DFT results

We ran DFT-LDA on PtNiSi [#129] and found that its density of states within about 0.4 eV of the Fermi energy is 0.184 states/eV per atom.